Q: What does TASK give for an O dangling bond (backed by one Si) with added CH3 near the interface of SiO2 on the polar faces of 4H-SiC (3.3 Å into the amorphous SiO<sub>2</sub> from interface 1, the Si face (0001) of 4H-SiC against SiO<sub>2</sub>) (remark: one site in one model; one charge is only metastable; a lower structure may be missing; the carrier is trapped on other atoms nearby; the same calculation in HSE06 missed its lab check)?
A: The Fermi level above the 4H-SiC VBM at which charge states +1 and 0 have equal formation energy is -0.14 eV.